Simulation summary

- Mg2Ga9Al (space group P4/mmm), Si substituting for Ga (site 1 of 4), 1 in 18: r2SCAN+D3(BJ) (remark: doubtful: it includes the strain energy of another functional's geometry) ΔE_sub 0.73 eV
- ordered TaWS3.5Se0.5 (space group Cm, monoclinic): r²SCAN density of states within about 0.4 eV of the Fermi energy 0.265 states/eV per atom
- NaLa2RuO6 (space group P21/c, monoclinic), lithium-on-sodium substitution, 1 in 4: HISS (remark: not the ground state) theoretical max. energy gap near E_F 3.373 eV, theoretical HOMO-LUMO energy gap ΔE_HL 3.373 eV, total spin magnetic moment of the cell 12 μ_B, largest atomic spin magnetic moment 1.919 μ_B
- B4NP2As (space group Cm, monoclinic): r²SCAN a-axis lattice constant 5.755 Å, b lattice parameter 3.015 Å, lattice constant c 10.57 Å, density 3.632 g/cc, ⟨d_NN⟩ 1.802 Å, ∠(a, c) of the conventional cell 104.6 deg
- ordered In0.25Ga0.75P0.5Sb0.5 (space group P-4m2, tetragonal), silicon-on-gallium substitution (next to 4 Sb), 1 in 12: HSE06 (remark: doubtful) ΔE_sub 1.60 eV
- Sm3SbO3 (space group C2/m, monoclinic): HSE06 largest atomic spin magnetic moment 5.040 μ_B
- LaNiAl4Ge2 (space group R-3m): r²SCAN heat of formation -0.57 eV atom⁻¹
- Ca2CoPtN (space group P4/mmm), neutral Co vacancy, 30-atom cell: r²SCAN (remark: doubtful) spin polarisation of the electronic states near the Fermi level -53.05 %, total spin magnetic moment of the cell 6.995 μ_B, largest atomic spin magnetic moment 1.825 μ_B
- Cu2Sb2S5, titanium-on-antimony substitution in a sheet, 1 in 8: PBEsol E_vac − E_F 5.78 eV
- NiAu4Cu5 (space group P4/mmm), (110) surface, 4.1 Å film: r2SCAN+rVV10 density of states within about 0.2 eV of the Fermi energy 0.544 states/eV per atom
- CaLa2ZrO6 (space group P21/c): r2SCAN+D3(BJ) theoretical max. energy gap near E_F 4.784 eV, theoretical HOMO-LUMO energy gap ΔE_HL 4.784 eV
- ZrVO4 (space group P2/c, monoclinic): HSE06 theoretical HOMO-LUMO energy gap ΔE_HL 2.366 eV, largest atomic spin magnetic moment 0.835 μ_B
- ZrPdTe4 (space group P-3m1, trigonal), neutral palladium-on-tellurium antisite (next to 3 Pd), 24-atom cell, from the pure elements: PET-MAD-S 1.6 (machine-learned potential) (remark: doubtful: it includes the strain energy of another functional's geometry) formation energy E_f 1.39 eV
- SrGa3Al4 (space group P4/mmm, tetragonal), silicon-on-aluminum substitution, 1 in 16: WC density of states within about 0.4 eV of the Fermi energy 0.292 states/eV per atom
- Sr3Cu4Al2(110) slab (space group C2/m, monoclinic), 12.0 Å film: HISS E_vac − E_F 2.81 eV
- SrY4Se5 (space group C2/m, monoclinic): r²SCAN a-axis lattice constant 13.73 Å, b lattice parameter 4.129 Å, lattice constant c 10.14 Å, density 5.562 g/cc, ⟨d_NN⟩ 2.865 Å, ∠(a, c) of the conventional cell 119.5 deg
- BaAlInPo4 (space group I222, orthorhombic): r²SCAN average volume per atom 39.8 A^3/atom
- cubic BaSnO3, molybdenum-on-tin substitution, 1 in 7: HSE06 (remark: doubtful: differences from other cells or methods may come from unequal k-meshes, smearings or other settings) largest atomic spin magnetic moment 1.646 μ_B
- Fe2NiSn3 (space group Cmmm): PBEsol density of states within about 0.4 eV of the Fermi energy 0.740 states/eV per atom, spin polarisation of the electronic states near the Fermi level -22.99 %, largest atomic spin magnetic moment 1.515 μ_B
- ordered Cd0.4Hg0.6Se0.6Te0.4 (space group Cm, monoclinic), phosphorus-on-selenium substitution (site 3 of 3), 1 in 9: r²SCAN a-axis lattice constant 7.728 Å, b lattice parameter 4.466 Å, lattice constant c 18.35 Å, ⟨d_NN⟩ (dopant site, 4-fold coordination) 2.482 Å, per-atom volume change ΔV/V_0 -1.197 %
- RuAl6 (space group Cmcm, orthorhombic), cobalt-on-ruthenium substitution, 1 in 4: SCAN+rVV10 density of states within about 0.4 eV of the Fermi energy 0.307 states/eV per atom
- arsenopyrite-type RhP2 (space group P21/c, monoclinic): r²SCAN average volume per atom 15.1 A^3/atom
- Sc6Ru5Ge (space group Immm), (001) surface, 6.7 Å film: SevenNet-0 (machine-learned potential) surface formation energy 1.68 J/m^2
- Mn4GeS8 (space group F-43m), (001) surface, 9.3 Å film: HSE06 E_vac − E_F 5.44 eV